We ran a mean-field microkinetic model on RPBE//rev-vdW-DF2 (worse than guessing on published processes) on the MoF6/N2H4 thermal ALD process for Mo on Mo(110) (doses: 10 Pa for 2 s then 100 Pa for 10 s, with 5 s purges) (remark: this model missed its lab check; saturation is unsure, as dense layers rebuild the surface; no growth of Mo, with solid MoN favoured; that may be false, as this functional puts deposition too far uphill) and found that its net Mo deposition per ALD cycle at 100 °C is 0.00 atoms/nm². When the three-pulse thermal ALD process for MoSi2 with MoO2Br2 first, SiCl4 second and H2 third on Si-terminated tetragonal MoSi2(112) (doses: 10 Pa for 2 s then 100 Pa for 10 s then 100 Pa for 10 s, with 5 s purges) is calculated with a mean-field microkinetic model on optB88-vdW//rev-vdW-DF2 (worse than guessing on published processes) (remark: this model missed its lab check; some by-products' volatility is assumed; saturation is unsure, as dense layers rebuild the surface; no growth of MoSi2, with solid SiO2 favoured; that may be false, as this functional puts deposition too far uphill; not yet steady), the net Mo deposition per ALD cycle at 400 °C is 0.00 atoms/nm² and the net Si deposition per ALD cycle at 400 °C is 0.024 atoms/nm².